Relaxed structures from a DFT study of these cases:
- N on O's site with added H near the interface of amorphous SiO2 on amorphous InGaZnO4
- N on O's site near the interface of amorphous SiO2 on amorphous InGaZnO4

They can include metastable forms and reference structures, such as a clean host or a free molecule. Learned potentials proposed many of the starting structures, and made any amorphous part.

A periodic cell (Ga20HIn20NO149Si35Zn20, charge +4), relaxed in HSE06:
246
Lattice="11 0 0 0 11 0 0 0 26.3236" pbc="T T T"
O 6.83 4.538 0.104
Si 9.285 10.055 0.061
Zn 8.712 2.045 0.162
O 7.624 10.09 0.194
O 4.478 10.442 0.188
Zn 0.577 5.848 0.317
O 9.877 0.54 0.401
O 6.666 1.901 0.389
Ga 6.118 0.146 0.603
O 1.853 2.438 0.585
O 4.573 3.725 0.621
O 1.661 7.504 0.557
O 1.777 10.366 0.678
In 5.429 5.868 0.958
O 6.905 7.366 0.977
O 9.695 5.931 1.096
O 10 9.04 1.097
In 0.693 0.959 1.502
O 9.181 3.134 1.718
Zn 2.913 3.725 1.791
Ga 0.938 8.815 1.821
O 1.169 4.84 1.988
In 8.79 7.533 1.979
O 5.934 10.961 2.402
Ga 10.581 3.965 2.515
O 4.385 5.641 2.69
Zn 4.419 9.661 2.703
Zn 7.856 2.601 2.915
O 2.572 8.748 2.875
O 10.898 7.72 3.101
O 0.432 10.525 3.053
O 0.452 2.352 3.204
O 3.402 0.18 3.393
O 6.15 3.053 3.526
O 3.368 2.965 3.57
Zn 0.78 6.063 3.631
Zn 3.641 7.224 3.597
O 8.119 8.683 3.602
Zn 7.365 10.453 3.654
In 4.903 1.447 3.761
Ga 5.497 4.74 3.886
O 7.047 5.731 3.931
O 8.401 1.087 3.95
O 10.191 4.924 4.028
Ga 1.995 10.294 4.074
O 5.085 8.418 4.239
Ga 1.878 2.57 4.522
In 10.377 0.967 4.58
O 2.329 6.381 4.774
Zn 6.816 7.531 4.8
In 9.852 8.388 4.821
O 6.043 0.143 5.067
O 1.465 0.922 5.292
In 8.534 5.007 5.288
O 4.728 4.912 5.54
O 1.957 9.348 5.631
O 9.776 10.274 5.663
O 9.851 2.677 5.833
O 1.653 3.872 5.824
O 8.53 7.059 5.828
Zn 5.054 9.547 5.87
Ga 1.833 7.63 6.113
In 7.271 1.419 6.158
Ga 2.988 5.142 6.191
O 0.057 7.391 6.197
O 7.3 3.674 6.364
H 10.079 10.537 6.569
N 9.228 1.799 6.806
Zn 0.014 3.879 6.835
O 5.354 2.12 6.948
Ga 5.489 3.994 6.994
O 6.197 8.289 6.981
O 3.943 10.382 7.18
O 9.483 5.051 7.323
O 2.812 6.694 7.316
In 1.86 10.719 7.253
Ga 9.816 6.888 7.472
O 3.68 4.22 7.735
O 7.242 0.027 7.922
O 10.988 0.176 7.913
Ga 4.467 0.917 7.934
O 9.22 2.45 8.048
Ga 7.394 9.171 8.063
O 6.347 5.148 8.181
Zn 5.513 6.872 8.189
O 9.066 8.422 8.2
Ga 7.984 4.043 8.318
O 2.731 1.431 8.472
Ga 2.554 3.267 8.724
O 1.503 9.12 8.727
O 0.711 3.57 8.782
Zn 10.495 9.532 8.768
O 0.165 6.533 8.891
Zn 10.829 1.697 9.078
In 2.197 7.215 9.346
Ga 6.954 0.93 9.5
O 6.93 2.794 9.546
O 4.386 7.642 9.557
O 5.066 0.548 9.685
Ga 10.692 4.972 9.667
O 8.848 4.839 9.892
O 6.875 9.018 9.86
In 4.922 9.466 10.325
O 3.383 3.174 10.421
Zn 5.385 3.713 10.407
Zn 1.27 9.813 10.589
O 0.993 0.866 10.714
O 3.038 5.851 10.719
O 10.117 10.005 10.667
In 3.081 1.152 10.841
O 6.032 5.515 10.852
O 7.738 0.433 11.069
O 9.797 2.327 11.304
Ga 7.827 5.63 11.269
Ga 4.609 6.547 11.323
O 3.216 10.153 11.261
O 0.459 4.936 11.354
O 1.541 8.071 11.392
In 8.292 9.307 11.367
Zn 2.37 4.36 11.636
Ga 10.404 0.615 11.674
O 8.54 7.212 11.81
In 7.792 2.342 11.944
O 5.663 2.571 12.094
O 4.885 8.219 12.193
Zn 10.425 3.767 12.532
O 7.781 4.344 12.636
In 0.474 6.769 12.571
O 3.304 1.534 12.918
In 2.842 8.893 13.026
O 4.544 5.612 13.178
O 9.964 10.84 13.25
Si 4.912 1.716 13.318
O 7.5 9.372 13.374
O 5.667 0.328 13.485
O 2.323 4.3 13.603
O 10.426 8.252 13.595
O 10.283 5.421 13.657
O 2.295 6.908 13.718
Ga 5.852 8.61 13.745
Zn 8.61 7.602 13.777
O 0.027 2.476 13.913
In 6.08 4.324 13.944
O 1.393 10.054 13.855
O 8.354 1.864 14.036
Si 3.187 5.616 14.107
Si 10.842 9.749 14.09
Zn 7.436 0.146 14.266
In 2.113 2.385 14.423
O 4.879 2.754 14.537
O 6.731 7.16 14.49
O 4.298 9.045 14.671
Si 9.69 2.321 14.879
Si 9.963 5.264 15.238
O 9.385 3.789 15.489
O 3.613 5.573 15.647
O 8.844 6.407 15.605
O 10.266 9.788 15.617
O 6.652 4.887 15.78
Si 7.204 6.358 15.854
O 10.062 1.335 16.082
O 0.304 5.538 16.067
Si 4.28 9.646 16.21
O 2.099 1.979 16.321
O 5.581 10.6 16.276
O 2.955 10.481 16.517
O 7.988 10.875 16.452
Si 9.631 10.875 16.612
O 4.434 3.646 17.191
Si 3.713 5.067 17.193
O 6.827 7.188 17.166
O 4.507 8.456 17.247
Si 6.631 0.199 17.347
Si 2.608 0.858 17.338
O 6.4 1.784 17.513
Si 0.683 5.487 17.639
O 2.206 4.972 17.762
Si 5.466 7.41 18.024
Si 5.043 2.48 18.101
O 4.604 6.058 18.105
O 10.042 10.618 18.128
O 3.938 1.299 18.156
O 0.557 6.986 18.233
O 1.466 0.555 18.418
O 10.643 4.512 18.387
O 6.596 10.465 18.772
Si 10.994 0.571 19.05
O 10.263 1.999 19.033
O 5.957 8.014 19.443
O 5.391 3.089 19.552
Si 10.393 3.486 19.61
O 2.575 8.076 19.557
Si 1.116 7.383 19.689
Si 5.941 9.567 19.956
O 4.377 9.883 20.222
O 9.046 3.878 20.426
O 3.128 4.112 20.465
O 0.15 8.416 20.463
O 0.108 0.029 20.551
O 0.657 3.504 20.61
O 1.259 6.035 20.553
Si 4.689 3.888 20.753
Si 3.312 8.818 20.797
O 5.328 5.367 20.965
Si 1.726 4.596 21.077
Si 0.595 9.714 21.334
O 6.688 9.821 21.348
O 2.187 9.636 21.616
O 3.988 7.657 21.718
Si 8.732 3.994 21.999
O 4.843 3.024 22.106
Si 4.966 6.44 22.116
O 7.446 3.135 22.445
O 8.489 5.535 22.425
O 6.35 7.085 22.611
O 1.833 4.733 22.689
O 10.07 3.543 22.791
O 8.81 8.129 22.754
O 10.884 9.739 22.77
Si 6.793 10.46 22.838
O 6.093 0.906 22.941
Si 6.07 2.503 23.001
Si 7.876 6.862 23.05
O 8.391 10.704 23.061
O 4.284 5.582 23.342
Si 9.424 9.504 23.348
Si 2.857 5.036 23.882
O 6.17 9.549 24.012
Si 10.454 3.523 24.345
O 5.766 2.978 24.533
O 0.58 2.392 24.624
O 7.769 6.746 24.69
O 2.887 3.649 24.756
O 2.344 6.268 24.84
O 2.749 0.871 25.034
O 10.781 4.963 25.05
O 2.819 9.054 25.044
O 9.598 9.418 24.953
O 9.006 3.224 25.071
Si 2.066 2.343 25.278
In 6.441 8.28 25.504
Si 2.828 7.566 25.705
In 8.693 5.227 25.788
Si 2.967 10.469 25.858
Si 5.872 3.242 26.106
O 4.409 7.305 26.128

A periodic cell (Ga20In20NO149Si35Zn20, charge +5), relaxed in r2SCAN:
245
Lattice="11 0 0 0 11 0 0 0 26.3236" pbc="T T T"
O 6.838 4.432 0.104
Si 9.276 9.941 0.107
Zn 8.693 1.928 0.189
O 7.611 9.957 0.228
O 6.66 1.787 0.296
Zn 0.581 5.71 0.393
O 4.434 10.285 0.362
O 9.844 0.425 0.506
Ga 6.126 0.049 0.588
O 1.838 2.389 0.644
O 4.581 3.611 0.64
O 1.638 7.376 0.562
O 1.699 10.272 0.697
In 5.411 5.768 0.917
O 6.89 7.262 0.991
O 9.979 8.883 1.119
O 9.68 5.71 1.236
In 0.68 0.897 1.571
O 9.167 2.941 1.803
Zn 2.916 3.682 1.814
Ga 0.885 8.68 1.806
In 8.743 7.385 2.039
O 1.148 4.739 2.091
O 6 0.003 2.408
Zn 4.397 9.64 2.508
Ga 10.519 3.895 2.564
O 4.344 5.561 2.656
O 2.542 8.666 2.823
Zn 7.879 2.463 3.036
O 10.866 7.575 3.117
O 0.41 10.404 3.108
O 3.343 0.17 3.169
O 0.387 2.249 3.315
Zn 3.654 7.19 3.537
O 3.366 2.955 3.604
O 6.182 2.999 3.588
O 8.096 8.652 3.616
In 4.851 1.405 3.726
Zn 0.758 5.96 3.734
Zn 7.3 10.382 3.71
Ga 5.508 4.705 3.826
O 7.03 5.772 3.902
Ga 2.068 10.193 3.998
O 10.19 4.734 4.188
O 5.049 8.439 4.156
O 8.395 1.046 4.272
Ga 1.862 2.539 4.533
In 10.451 0.673 4.675
O 2.373 6.343 4.76
Zn 6.774 7.589 4.838
In 9.877 8.398 4.814
O 5.943 0.077 5.054
O 1.584 0.853 5.28
In 8.455 5.061 5.295
O 4.79 4.888 5.496
O 2.242 9.307 5.595
O 1.695 3.866 5.844
Zn 4.884 9.537 5.825
O 8.536 7.071 5.861
O 9.992 10.098 5.894
In 7.22 1.338 6.136
Ga 3.06 5.142 6.144
O 0.117 7.225 6.128
Ga 1.876 7.622 6.097
O 10.158 2.415 6.242
O 7.424 3.524 6.401
O 5.296 2.113 6.825
Ga 5.538 3.963 6.949
Zn 0.121 4.123 6.859
O 6.159 8.342 6.876
N 9.303 1.933 7.049
In 1.906 10.743 7.183
O 9.456 5.02 7.336
O 2.96 6.734 7.283
O 3.993 10.378 7.329
Ga 9.828 6.934 7.456
O 3.779 4.285 7.731
O 7.312 0.096 7.898
O 0.133 0.52 7.888
O 6.38 5.342 7.908
Ga 4.468 0.991 7.963
Zn 5.26 6.929 7.983
Ga 7.356 9.18 8.015
O 9.323 2.361 8.21
O 9.039 8.45 8.196
Zn 10.303 9.865 8.215
Ga 7.877 4.305 8.376
O 2.752 1.545 8.52
O 1.352 9.146 8.526
Ga 2.661 3.404 8.781
O 0.796 3.7 8.806
O 0.162 6.521 8.824
Zn 0.301 1.82 9.202
O 6.857 2.928 9.329
In 2.147 7.308 9.297
Ga 7.009 1.052 9.488
O 4.351 7.707 9.49
O 5.133 0.667 9.697
Ga 10.675 5.023 9.71
O 6.883 9.126 9.824
O 8.818 4.932 9.91
In 4.913 9.54 10.236
Zn 1.075 9.842 10.389
O 10.07 10.182 10.396
O 3.425 3.237 10.487
Zn 5.411 3.736 10.476
O 3.013 5.885 10.61
O 6.037 5.577 10.742
O 1.012 0.967 10.806
In 3.111 1.189 10.864
O 7.812 0.578 11.05
O 3.136 10.16 11.09
Ga 4.588 6.604 11.214
Ga 7.798 5.708 11.318
O 1.442 8.141 11.283
In 8.352 9.394 11.315
O 9.785 2.477 11.37
O 0.457 4.988 11.369
Ga 10.297 0.701 11.543
Zn 2.379 4.447 11.64
O 8.604 7.275 11.781
In 7.821 2.388 12.145
O 5.687 2.568 12.069
O 4.85 8.277 12.114
In 0.394 6.843 12.517
Zn 10.528 3.8 12.62
O 7.686 4.44 12.686
O 3.332 1.508 12.939
In 2.792 8.97 12.911
O 4.474 5.657 13.081
O 9.862 10.805 13.067
Si 4.936 1.752 13.326
O 7.478 9.398 13.335
O 5.727 0.388 13.521
O 2.27 4.347 13.59
O 2.246 6.978 13.641
O 10.412 8.302 13.609
O 10.254 5.473 13.654
Ga 5.811 8.651 13.681
O 1.353 10.165 13.737
Zn 8.58 7.68 13.758
O 0.029 2.503 14.007
In 5.999 4.463 14.003
Si 10.808 9.836 13.999
O 8.371 1.864 14.148
Si 3.134 5.687 14.053
Zn 7.456 0.118 14.357
In 2.15 2.414 14.442
O 6.667 7.151 14.395
O 4.841 2.828 14.515
O 4.256 9.096 14.606
Si 9.693 2.398 14.982
Si 9.93 5.357 15.241
O 9.342 3.885 15.512
O 10.258 9.949 15.526
O 3.623 5.628 15.579
O 8.804 6.516 15.575
O 6.623 4.975 15.843
Si 7.16 6.459 15.827
O 0.268 5.627 16.075
O 10.031 1.442 16.216
Si 4.24 9.692 16.157
O 5.595 10.575 16.264
O 2.058 2.083 16.363
O 2.949 10.598 16.417
O 7.991 10.876 16.474
Si 9.637 10.933 16.632
O 4.435 3.679 17.123
Si 3.717 5.105 17.136
O 6.752 7.375 17.07
O 4.373 8.506 17.226
Si 2.604 0.924 17.329
Si 6.615 0.209 17.353
O 6.398 1.804 17.456
Si 0.679 5.503 17.64
O 2.213 5.005 17.706
O 4.615 6.092 18.048
Si 5.397 7.493 17.976
O 3.948 1.346 18.139
Si 5.056 2.529 18.053
O 10.081 10.581 18.122
O 0.553 6.977 18.291
O 1.49 0.558 18.418
O 10.673 4.477 18.373
O 6.557 10.52 18.804
O 10.256 1.963 19.044
Si 0.017 0.547 19.057
O 5.904 8.052 19.407
O 5.432 3.166 19.486
Si 10.427 3.454 19.605
O 2.589 8.021 19.637
Si 1.113 7.353 19.754
Si 5.91 9.587 19.976
O 4.349 9.897 20.272
O 9.1 3.865 20.449
O 3.171 4.178 20.422
O 0.148 8.397 20.518
O 0.142 0.012 20.559
O 0.714 3.442 20.582
O 1.22 6 20.623
Si 4.732 3.931 20.714
Si 3.319 8.799 20.863
O 5.386 5.398 20.987
Si 1.751 4.555 21.075
Si 0.599 9.704 21.373
O 6.668 9.763 21.384
O 2.185 9.603 21.687
O 4.034 7.662 21.796
O 4.87 3.02 22.042
Si 8.771 3.949 22.021
Si 4.994 6.422 22.175
O 7.476 3.089 22.451
O 8.521 5.489 22.464
O 1.867 4.606 22.694
O 6.367 7.045 22.749
O 10.103 3.486 22.829
O 8.82 8.102 22.778
O 10.866 9.768 22.797
O 6.061 0.88 22.915
Si 6.756 10.429 22.87
Si 6.069 2.48 22.965
Si 7.924 6.814 23.102
O 8.352 10.668 23.125
O 4.301 5.515 23.364
Si 9.416 9.485 23.379
Si 2.873 4.949 23.891
O 6.108 9.569 24.087
Si 10.48 3.416 24.384
O 5.732 2.963 24.492
O 0.609 2.282 24.657
O 2.899 3.58 24.804
O 2.327 6.19 24.817
O 7.867 6.7 24.752
O 9.617 9.369 24.982
O 2.811 0.801 25.14
O 9.03 3.106 25.11
O 10.808 4.853 25.122
O 2.801 8.979 25.083
Si 2.088 2.269 25.336
In 6.45 8.193 25.493
Si 2.807 7.469 25.702
In 8.713 5.12 25.827
Si 2.938 10.371 25.931
Si 5.866 3.15 26.074
O 4.396 7.221 26.118

A periodic cell (Ga20In20NO149Si35Zn20, charge +4, net moment 1 μB), relaxed in r2SCAN:
245
Lattice="11 0 0 0 11 0 0 0 26.3236" pbc="T T T"
O 6.82 4.449 0.116
Si 9.265 9.962 0.123
Zn 8.687 1.96 0.237
O 7.598 9.978 0.229
O 6.646 1.807 0.304
Zn 0.549 5.727 0.413
O 4.43 10.294 0.37
O 9.834 0.446 0.523
Ga 6.118 0.069 0.603
O 4.562 3.625 0.649
O 1.624 7.384 0.577
O 1.81 2.384 0.674
O 1.69 10.277 0.729
In 5.398 5.78 0.948
O 6.852 7.297 1.021
O 9.97 8.917 1.144
O 9.659 5.777 1.199
In 0.665 0.887 1.625
O 9.201 2.972 1.837
Zn 2.911 3.683 1.831
Ga 0.891 8.685 1.836
In 8.724 7.41 2.044
O 1.161 4.756 2.095
O 6.009 0.002 2.42
Zn 4.409 9.635 2.536
Ga 10.581 3.866 2.619
O 4.36 5.572 2.698
O 2.547 8.673 2.847
Zn 7.921 2.482 3.085
O 10.875 7.585 3.117
O 3.357 0.179 3.167
O 0.413 10.412 3.183
O 0.433 2.251 3.353
O 3.4 2.957 3.61
O 6.201 3.012 3.577
Zn 3.661 7.2 3.583
O 8.1 8.664 3.626
In 4.88 1.407 3.72
Zn 7.316 10.4 3.73
Zn 0.788 5.989 3.761
Ga 5.537 4.717 3.862
O 7.059 5.785 3.92
Ga 2.095 10.21 4.037
O 10.226 4.781 4.181
O 5.071 8.455 4.153
O 8.427 1.021 4.252
Ga 1.917 2.53 4.566
In 10.484 0.722 4.793
O 2.381 6.371 4.804
In 9.888 8.418 4.802
Zn 6.789 7.587 4.857
O 5.956 0.107 5.087
O 1.657 0.84 5.309
In 8.508 5.085 5.316
O 4.806 4.905 5.53
O 2.38 9.325 5.628
Zn 4.886 9.524 5.838
O 1.732 3.853 5.859
O 8.567 7.101 5.877
O 9.96 10.098 5.931
O 0.134 7.324 6.144
In 7.285 1.358 6.15
O 10.121 2.426 6.162
Ga 3.065 5.152 6.188
Ga 1.9 7.668 6.168
O 7.421 3.576 6.356
Zn 0.109 4.001 6.844
O 6.18 8.274 6.851
N 9.257 1.866 7.032
O 5.427 2.124 6.972
Ga 5.572 3.987 6.975
In 2.021 10.777 7.247
O 9.525 5.053 7.319
O 2.907 6.689 7.33
O 4.105 10.341 7.414
Ga 9.875 6.945 7.474
O 3.804 4.261 7.756
O 7.323 0.06 7.92
O 0.247 0.544 7.93
Ga 7.375 9.16 7.942
Ga 4.591 0.955 8.04
O 6.468 5.241 8.031
Zn 10.334 9.906 8.002
Zn 5.446 6.872 8.13
O 9.263 2.459 8.23
O 9.07 8.468 8.242
Ga 8.017 4.133 8.339
O 2.865 1.499 8.539
O 1.412 9.1 8.451
Ga 2.667 3.341 8.763
O 0.824 3.685 8.786
O 0.168 6.555 8.873
Zn 0.06 1.873 9.25
In 2.189 7.28 9.322
Ga 7.073 0.96 9.54
O 4.385 7.667 9.498
O 6.962 2.869 9.577
Ga 10.72 5.009 9.684
O 6.861 9.035 9.737
O 5.214 0.616 9.786
O 8.867 4.856 9.901
In 4.906 9.505 10.237
Zn 1.105 9.844 10.29
O 10.125 10.151 10.357
O 3.434 3.211 10.491
Zn 5.375 3.739 10.492
O 3.059 5.892 10.676
O 0.998 0.937 10.782
O 6.044 5.589 10.752
In 3.071 1.169 10.877
In 8.485 9.128 11.006
O 7.968 0.582 11.1
O 3.113 10.14 11.053
O 9.92 2.49 11.233
Ga 7.827 5.703 11.24
O 0.504 4.98 11.345
Ga 4.616 6.604 11.326
O 1.425 8.149 11.262
Ga 10.264 0.659 11.501
Zn 2.402 4.433 11.645
O 8.81 7.157 11.704
In 7.893 2.629 11.774
O 5.736 2.528 12.124
O 4.833 8.32 12.133
In 0.347 6.844 12.466
Zn 10.613 3.784 12.593
O 7.712 4.505 12.649
In 2.759 8.939 12.901
O 7.55 9.348 12.912
O 3.397 1.432 12.963
O 4.527 5.598 13.122
O 9.905 10.896 13.125
O 5.757 0.138 13.332
Si 5.022 1.586 13.319
Zn 7.809 0.18 13.445
O 2.345 4.256 13.591
O 10.294 5.445 13.634
O 2.248 6.909 13.57
O 10.397 8.339 13.553
Ga 5.804 9.049 13.623
Zn 8.542 7.758 13.691
O 1.356 10.169 13.769
O 8.351 1.98 13.888
O 0.018 2.501 13.988
In 6.038 4.257 13.967
Si 3.149 5.644 14.047
Si 10.81 9.844 14.023
In 2.117 2.305 14.411
O 6.683 7.602 14.51
O 5.06 2.55 14.598
O 4.175 9.195 14.587
Si 9.611 2.4 14.874
Si 9.867 5.351 15.197
O 9.251 3.88 15.433
O 8.743 6.526 15.464
O 10.211 9.918 15.524
O 3.537 5.644 15.595
O 6.473 5.173 15.672
Si 7.096 6.621 15.761
O 9.871 1.419 16.103
O 0.173 5.602 16.09
Si 4.195 9.707 16.163
O 2.043 2.053 16.343
O 5.514 10.632 16.265
O 2.882 10.558 16.526
O 7.966 10.764 16.649
Si 9.569 10.912 16.623
O 4.437 3.702 17.093
Si 3.674 5.109 17.135
O 6.773 7.317 17.169
O 4.385 8.475 17.173
Si 6.574 0.21 17.349
Si 2.596 0.939 17.363
O 6.408 1.821 17.458
Si 0.63 5.478 17.637
O 2.164 4.971 17.702
Si 5.065 2.551 18.027
Si 5.375 7.48 17.987
O 3.953 1.38 18.129
O 4.55 6.097 18.068
O 10.188 10.6 18.062
O 0.518 6.953 18.293
O 10.628 4.464 18.392
O 1.515 0.697 18.518
O 6.415 10.561 18.826
Si 0.014 0.576 19.06
O 10.188 1.959 19.068
O 5.818 8.068 19.431
O 5.411 3.198 19.469
Si 10.38 3.449 19.625
O 2.535 8.017 19.649
Si 1.064 7.336 19.757
Si 5.824 9.608 19.988
O 4.267 9.903 20.325
O 3.131 4.159 20.431
O 9.063 3.88 20.478
O 0.088 8.373 20.52
O 0.67 3.43 20.601
O 1.181 5.987 20.634
O 0.096 10.996 20.552
Si 4.699 3.929 20.705
Si 3.254 8.784 20.888
O 5.338 5.4 20.99
Si 1.714 4.542 21.085
Si 0.534 9.687 21.369
O 6.602 9.777 21.394
O 2.111 9.569 21.716
O 3.966 7.643 21.82
O 4.851 3.017 22.033
Si 8.739 3.946 22.05
Si 4.946 6.415 22.183
O 7.451 3.071 22.471
O 8.478 5.478 22.517
O 1.838 4.599 22.705
O 6.323 7.046 22.738
O 8.773 8.098 22.802
O 10.798 9.771 22.791
O 10.073 3.48 22.85
Si 6.695 10.426 22.883
O 6.008 0.882 22.953
Si 6.034 2.482 22.979
Si 7.867 6.816 23.121
O 8.29 10.66 23.15
O 4.272 5.5 23.377
Si 9.363 9.486 23.397
Si 2.838 4.95 23.905
O 6.047 9.557 24.093
Si 10.456 3.419 24.405
O 5.699 2.983 24.502
O 0.579 2.281 24.683
O 2.858 3.588 24.831
O 2.3 6.207 24.816
O 7.798 6.713 24.77
O 9.599 9.382 24.997
O 9.005 3.118 25.134
O 10.792 4.859 25.128
O 2.784 8.99 25.106
O 2.788 0.808 25.166
Si 2.056 2.272 25.367
In 6.401 8.215 25.525
Si 2.785 7.475 25.715
In 8.691 5.143 25.823
Si 2.925 10.379 25.958
Si 5.848 3.168 26.084
O 4.371 7.217 26.13

A periodic cell (Ga20HIn20NO149Si35Zn20, charge +6), relaxed in r2SCAN:
246
Lattice="11 0 0 0 11 0 0 0 26.3236" pbc="T T T"
Zn 8.679 1.911 0.108
Si 9.276 9.937 0.081
O 6.87 4.426 0.159
O 7.618 9.954 0.245
O 6.649 1.786 0.29
Zn 0.659 5.722 0.313
O 9.847 0.427 0.44
O 4.399 10.313 0.36
Ga 6.112 0.037 0.553
O 1.86 2.411 0.584
O 4.585 3.647 0.625
O 1.671 7.409 0.573
O 1.692 10.289 0.667
In 5.432 5.783 0.93
O 6.945 7.245 0.96
O 9.994 8.886 1.095
O 9.71 5.676 1.256
In 0.67 0.948 1.477
O 9.174 2.93 1.724
Zn 2.908 3.703 1.781
Ga 0.883 8.716 1.777
O 1.163 4.783 2.038
In 8.772 7.395 2.024
O 5.949 0.004 2.379
Ga 10.453 4.028 2.435
Zn 4.329 9.692 2.479
O 4.316 5.601 2.643
O 2.506 8.721 2.848
Zn 7.801 2.564 2.894
O 0.358 10.48 3.044
O 10.862 7.61 3.12
O 0.399 2.344 3.206
O 3.317 0.187 3.262
Zn 3.624 7.223 3.518
O 3.354 2.982 3.584
O 6.139 3.036 3.562
O 8.114 8.681 3.604
Zn 7.299 10.415 3.643
In 4.842 1.426 3.723
Zn 0.764 5.966 3.677
Ga 5.448 4.729 3.828
O 6.995 5.771 3.874
Ga 1.976 10.246 4.008
O 10.153 4.768 4.124
O 8.328 1.15 4.152
O 5.036 8.438 4.157
In 10.376 0.859 4.427
Ga 1.834 2.578 4.492
O 2.347 6.367 4.748
Zn 6.758 7.587 4.782
In 9.853 8.372 4.823
O 5.972 0.087 5.019
O 1.435 0.913 5.259
In 8.425 5.058 5.26
O 4.756 4.912 5.507
O 1.774 9.33 5.58
O 9.686 10.278 5.669
O 1.66 3.895 5.821
Zn 4.958 9.543 5.792
O 8.477 7.071 5.85
In 7.194 1.373 6.092
O 0.04 7.237 6.148
Ga 1.81 7.608 6.075
O 10.154 2.384 6.231
Ga 3.027 5.163 6.158
O 7.389 3.537 6.384
H 10.05 10.492 6.56
O 5.248 2.115 6.791
Zn 0.099 4.116 6.854
O 6.163 8.381 6.923
N 9.254 1.944 7.007
Ga 5.493 3.966 6.954
O 3.864 10.41 7.101
In 1.791 10.735 7.177
O 9.428 5.001 7.314
O 2.853 6.742 7.291
Ga 9.778 6.898 7.468
O 3.727 4.278 7.733
O 7.282 0.121 7.866
O 10.905 0.273 7.867
Ga 4.383 0.952 7.869
O 6.366 5.331 7.912
Ga 7.381 9.232 8.021
Zn 5.38 6.966 8.08
O 9.068 8.486 8.13
O 9.293 2.328 8.183
O 2.649 1.498 8.441
Ga 7.854 4.282 8.369
Ga 2.599 3.355 8.744
O 1.435 9.191 8.708
O 0.729 3.622 8.798
O 0.134 6.517 8.847
Zn 10.449 9.609 8.78
Zn 0.247 1.683 9.116
O 6.808 2.916 9.286
In 2.168 7.274 9.331
Ga 6.937 1.049 9.457
O 4.357 7.706 9.524
O 5.053 0.608 9.599
Ga 10.669 4.993 9.718
O 6.91 9.102 9.829
O 8.808 4.909 9.901
In 4.954 9.513 10.316
O 3.383 3.212 10.439
Zn 5.383 3.737 10.456
O 3.029 5.851 10.644
Zn 1.259 9.854 10.617
O 6.031 5.559 10.726
O 10.125 10.092 10.655
O 1.035 0.938 10.77
In 3.163 1.196 10.891
O 7.714 0.524 11.017
O 3.228 10.184 11.242
Ga 7.786 5.675 11.32
Ga 4.596 6.57 11.268
O 9.744 2.412 11.394
O 0.448 4.966 11.381
O 1.548 8.095 11.357
In 8.288 9.403 11.414
Ga 10.394 0.708 11.679
Zn 2.367 4.405 11.651
O 8.514 7.265 11.811
O 5.636 2.494 11.974
In 7.769 2.292 12.166
O 4.907 8.237 12.166
Zn 10.416 3.817 12.601
In 0.473 6.812 12.579
O 7.699 4.376 12.667
O 3.318 1.562 12.971
In 2.866 8.943 13.034
O 4.524 5.645 13.107
O 9.899 10.871 13.209
Si 4.937 1.781 13.32
O 7.498 9.39 13.437
O 5.724 0.413 13.524
O 2.299 4.345 13.606
O 10.425 8.306 13.57
O 10.242 5.483 13.669
O 2.297 6.962 13.719
Ga 5.868 8.567 13.743
O 1.372 10.145 13.745
Zn 8.628 7.62 13.784
O 0.007 2.505 13.961
In 6.089 4.504 14.076
Si 3.19 5.657 14.086
Si 10.83 9.815 14.051
O 8.335 1.866 14.185
O 6.729 7.072 14.445
Zn 7.383 0.124 14.476
In 2.092 2.417 14.458
O 4.939 2.868 14.492
O 4.334 9.067 14.67
Si 9.693 2.37 14.975
Si 9.979 5.334 15.273
O 9.392 3.861 15.533
O 3.708 5.607 15.6
O 8.876 6.504 15.647
O 10.311 9.857 15.592
O 6.711 4.951 15.937
Si 7.238 6.437 15.913
O 0.348 5.602 16.055
O 10.1 1.385 16.165
Si 4.311 9.704 16.207
O 5.664 10.598 16.289
O 2.114 2.094 16.379
O 3.012 10.609 16.424
O 8.044 10.875 16.519
Si 9.695 10.898 16.652
O 4.493 3.676 17.147
O 6.81 7.391 17.117
Si 3.78 5.103 17.164
Si 2.659 0.932 17.344
O 4.445 8.536 17.291
Si 6.676 0.217 17.408
O 6.46 1.81 17.514
Si 0.74 5.522 17.633
O 2.271 5.019 17.72
Si 5.455 7.5 18.029
Si 5.108 2.535 18.09
O 4.673 6.098 18.072
O 10.133 10.59 18.15
O 4.002 1.348 18.157
O 0.605 7.008 18.255
O 1.545 0.552 18.428
O 10.714 4.513 18.358
O 6.605 10.513 18.846
O 10.323 1.993 19.002
Si 0.071 0.573 19.064
O 5.456 3.188 19.522
O 5.952 8.051 19.465
Si 10.465 3.48 19.581
O 2.618 8.046 19.634
Si 1.133 7.393 19.73
Si 5.939 9.593 20.017
O 4.375 9.914 20.276
O 9.119 3.868 20.403
O 3.196 4.244 20.439
O 0.17 8.451 20.478
O 0.178 0.068 20.579
O 0.742 3.479 20.573
O 1.216 6.041 20.605
Si 4.751 3.97 20.736
Si 3.336 8.825 20.865
O 5.425 5.428 21.017
Si 1.762 4.607 21.07
Si 0.619 9.737 21.367
O 6.671 9.78 21.435
O 2.202 9.625 21.69
O 4.048 7.69 21.804
Si 8.774 3.976 21.969
O 4.87 3.057 22.067
Si 5.008 6.457 22.192
O 7.488 3.108 22.412
O 8.499 5.521 22.377
O 1.863 4.671 22.692
O 8.817 8.124 22.745
O 10.108 3.54 22.79
O 6.366 7.086 22.809
O 10.874 9.777 22.788
O 6.073 0.919 22.943
Si 6.767 10.469 22.907
Si 6.088 2.52 22.965
Si 7.941 6.826 23.077
O 8.367 10.695 23.147
O 4.304 5.556 23.377
Si 9.423 9.495 23.362
Si 2.887 4.962 23.885
O 6.12 9.637 24.15
Si 10.483 3.437 24.34
O 5.785 3.027 24.492
O 0.614 2.303 24.609
O 2.931 3.567 24.75
O 7.925 6.688 24.729
O 2.344 6.163 24.879
O 9.605 9.335 24.966
O 2.795 0.795 25.084
O 9.031 3.118 25.061
O 10.806 4.864 25.105
O 2.811 8.976 25.058
Si 2.098 2.275 25.275
In 6.491 8.171 25.454
Si 2.84 7.481 25.709
In 8.726 5.11 25.827
Si 2.927 10.378 25.892
Si 5.879 3.171 26.078
O 4.43 7.244 26.119
